{"formula": "ZnSr2Na2", "sg": "No. 139", "xc": "DFT-r2SCAN", "electrons per atom (filled shells, Zn 3d)": 10, "band centre from the Fermi level (filled shells, Zn 3d) [eV]": -7.13}
{"formula": "CoBaSiO4", "sg": "No. 173", "xc": "r2SCAN+U", "electrons per atom (filled shells, O 2p)": 5.3, "band centre from the valence band top (filled shells, O 2p) [eV]": -3.04}
{"formula": "OsSr3O6", "sg": "No. 2", "xc": "DFT-r2SCAN", "electrons per atom (filled shells, Os 5d)": 5.0, "band centre from the Fermi level (filled shells, Os 5d) [eV]": -5.26, "electrons per atom (filled shells, O 2p)": 5.1, "band centre from the Fermi level (filled shells, O 2p) [eV]": -3.26}
{"formula": "Ni5YSi3", "sg": "No. 62", "xc": "DFT-r2SCAN", "electrons per atom (filled shells, Y 4d)": 2.4, "band centre from the Fermi level (filled shells, Y 4d) [eV]": -3.11, "electrons per atom (filled shells, Ni 3d)": 8.9, "band centre from the Fermi level (filled shells, Ni 3d) [eV]": -2.38, "electrons per atom (filled shells, Si 3p)": 3.1, "band centre from the Fermi level (filled shells, Si 3p) [eV]": -4.16}